Computed values

compound  case  method  remark  co-adsorption energy, both molecules, before reaction (negative = bound) [eV]  energy of the separated products relative to the separated reactants [eV]  energy of the separated products relative to the separated reactants for the best site identified [eV]  ΔE (separated reactants → adsorbed products, before desorption) [eV]  joint desorption energy of the two gaseous products [eV]
(101) surface of α-cristobalite SiO₂ with 4.9 Q³ silanols per nm²  reaction O-H* + BCl3 + H2O → O-BCl2* + HCl + H2O (first ligand exchange), 1.63 nm² cell  r2SCAN+rVV10  not checked against measurements  -1.56  -0.62  -0.68  -1.47  0.84